Simulation summary

compound & symmetry & case & functional & remark & formation enthalpy [eV atom⁻¹] \\
\hline
Ti$_4$IrCo intermetallic & No. 123 & - & hybrid DFT (HSE06) & doubtful: it includes the strain energy of another functional's geometry & -0.58 \\
MgCd$_2$ZnS$_4$ (magnesium cadmium zinc sulfide) & No. 111 & - & PET-OMAD-S (machine-learned potential) & - & -0.87 \\
Pd2AuIn2 & P4/mbm & - & DFT (PBEsol) & - & -0.40 \\
BaCaZn intermetallic & No. 107 & - & hybrid DFT (HSE06) & doubtful: it includes the strain energy of another functional's geometry & -0.10 \\
YTi$_2$Co$_2$ intermetallic & No. 139 & - & hybrid DFT (HSE06) & doubtful: it includes the strain energy of another functional's geometry & -0.03 \\
SrCa$_5$Sn$_{10}$ intermetallic & No. 38 & - & DFT (PBEsol) & - & -0.59 \\
Nb$_8$NiPt$_3$ intermetallic & No. 12 & - & DFT (r2SCAN) & - & -0.38 \\
Ta2NbAg6 & R-3m & - & vdW-DF-C09 & doubtful: it includes the strain energy of another functional's geometry & 0.27 \\
NaScP$_2$O$_7$ & No. 5 & - & hybrid DFT (HSE06) & - & -2.81 \\
CdSiSbAs & No. 24 & - & PET-OMat-S+D3(BJ) (machine-learned potential) & - & 0.07 \\
VMoPt$_{12}$Pd$_2$ intermetallic & No. 139 & - & hybrid DFT (HSE06) & - & -0.28 \\
Ba4Sr4Ca5 & I4/m & - & PET-OMAD-S (machine-learned potential) & - & 0.02 \\
HfB$_{12}$ (hafnium boride) & No. 225 & - & r2SCAN+rVV10 & doubtful: it includes the strain energy of another functional's geometry & -0.20 \\
YBiSe (yttrium bismuth selenide) & No. 129 & - & MACE-MPA-0 (machine-learned potential) & - & -1.20 \\
Nb2Sn3S6Se4 & Cm & sheet, 1 layer & MACE-MPA-0+D3(BJ) (machine-learned potential) & - & -0.53 \\
Ta3Ga2N & P4132 & - & PET-MAD-S 1.6 (machine-learned potential) & - & -0.64 \\